Calculated properties

Ga₂O₃ in the amorphous phase, 15 O atoms (those within 4 Å of the defect) at an O vacancy (charge +2; the missing O was bonded to 3 Ga; nearest metals Ga at 1.6 Å, Ga at 2.1 Å, Ga at 2.2 Å, Ga at 3.1 Å and Ga at 3.3 Å) by r2SCAN (remark: not checked against measurements; a learned potential made the glass; includes a lasting rearrangement of the glass; without the cell's charged background, about 0.2 eV higher per unit of positive charge) => initial-state contribution to the mean oxygen 1s binding-energy shift from the same atoms in the absence of the defect 0.02 eV
a-InGaZnO (In:Ga:Zn = 2:1:1), 12 O atoms (those within 4 Å of the defect) at an O vacancy (charge +2; the missing O was bonded to 3 In and 1 Zn; nearest metals In at 2.2 Å, In at 2.4 Å, In at 2.4 Å, Zn at 2.9 Å and Ga at 3.5 Å) by r2SCAN (remark: not checked against measurements; a learned potential made the glass; includes a lasting rearrangement of the glass; without the cell's charged background, about 0.2 eV higher per unit of positive charge) => initial-state contribution to the mean oxygen 1s binding-energy shift from the same atoms in the absence of the defect 0.23 eV
amorphous In-Zn-O with In:Zn = 2:1, 9 non-hydroxyl O atoms (those within 4 Å of the defect) at interstitial H (charge -1; as a hydroxyl; nearest metals Zn at 2.4 Å, In at 2.5 Å, Zn at 2.6 Å, In at 2.8 Å and In at 3.1 Å) by r2SCAN (remark: not checked against measurements; a learned potential made the glass; metals trap two of the electrons, and in HSE06 such forms are almost never as stable as charge +1; includes a lasting rearrangement of the glass; without the cell's charged background, about 0.2 eV higher per unit of positive charge) => initial-state contribution to the mean oxygen 1s binding-energy shift from the same atoms in the absence of the defect -0.09 eV
amorphous In-Ga oxide (In:Ga = 1:5), 15 O atoms (those within 4 Å of the defect) at an O vacancy holding one H (charge +1; as H on metal; the missing O was bonded to 3 Ga; nearest metals Ga at 1.8 Å, Ga at 2.0 Å, Ga at 2.1 Å, Ga at 3.1 Å and Ga at 3.6 Å) by r2SCAN (remark: not checked against measurements; a learned potential made the glass; without the cell's charged background, about 0.2 eV higher per unit of positive charge) => initial-state contribution to the mean oxygen 1s binding-energy shift from the same atoms in the absence of the defect -0.06 eV
a-InGaZnO (In:Ga:Zn = 1:3:2), 16 non-hydroxyl O atoms (those within 4 Å of the defect) at interstitial H (charge +1; as a hydroxyl; nearest metals Ga at 2.4 Å, Ga at 2.5 Å, Ga at 2.5 Å, Zn at 2.6 Å and In at 3.1 Å) by r2SCAN (remark: not checked against measurements; a learned potential made the glass; without the cell's charged background, about 0.2 eV higher per unit of positive charge) => initial-state contribution to the mean oxygen 1s binding-energy shift from the same atoms in the absence of the defect 0.26 eV
amorphous In-Ga-O with In:Ga = 1:2, 12 O atoms (those within 4 Å of the defect) at an O vacancy (charge +2; the missing O was bonded to 3 Ga; nearest metals Ga at 2.0 Å, Ga at 2.1 Å, Ga at 2.2 Å, In at 3.2 Å and Ga at 3.7 Å) by r2SCAN (remark: not checked against measurements; a learned potential made the glass; includes a lasting rearrangement of the glass; without the cell's charged background, about 0.2 eV higher per unit of positive charge) => initial-state contribution to the mean oxygen 1s binding-energy shift from the same atoms in the absence of the defect 0.35 eV
TaN(001)/a-Al₂O₃/TaN(001) stack, model's 3 O atoms bonded to two Al in the amorphous Al2O3 in a stack by PBEsol on r2SCAN geometries (remark: atoms' shifts narrowly missed their lab check; one small model of the interface; the stack has a lower, rebuilt form; the shift's zero is unsure by a few tenths of an eV) => average initial-state O 1s core-level shift relative to the mean line in amorphous Al₂O₃ 3 to 5.5 Å from the metal -1.09 eV, min. initial-state O 1s BE shift vs. the mean BE in a-Al₂O₃, 3–5.5 Å from the metal -1.44 eV, highest O 1s binding energy shift in the initial-state approximation, relative to the average binding energy in amorphous Al₂O₃ at 3–5.5 Å from the metal -0.75 eV
amorphous Ga-Zn-O with Ga:Zn = 1:2, 13 O atoms (those within 4 Å of the defect) at an O vacancy (charge 0; the missing O was bonded to 1 Ga and 3 Zn; nearest metals Zn at 1.5 Å, Ga at 1.7 Å, Zn at 2.2 Å, Zn at 2.2 Å and Zn at 3.3 Å) by r2SCAN (remark: not checked against measurements; a learned potential made the glass) => initial-state contribution to the mean oxygen 1s binding-energy shift from the same atoms in the absence of the defect 0.01 eV